First-principles data

| Compound | Space group | System | Method | Calculated widest band gap in the vicinity of the Fermi level [eV] | Calculated ε(lowest unoccupied) − ε(highest occupied) [eV] |
|---|---|---|---|---|---|
| In5AlAs6 | R3 | v_As^0 (site 4 of 4), simulation box of 48 atoms | HSE | 1.240 | 0.000 |